Simulation summary

CaTl2Si2 (P4mm), (110) biaxial strain, ε = +1% / GGA-PBE (remark: doubtful) / density of states within about 0.2 eV of the Fermi energy 0.271 states/eV per atom
MgAgSb (F-43m), +1.2% biaxial strain in the (001) plane / MACE-MPA-0 (machine-learned potential) / min. optical phonon freq. at Γ (imag. as negative) 107.0 1/cm